First-principles data

crystal	space group	functional	remark	energy relative to the composition-weighted average of MgTiIrAl and MgHfIrAl in their F-43m forms [meV per atom]
Mg3Hf2TiIr3Al3	Imm2	HSE	doubtful: it includes the strain energy of another functional's geometry	1.186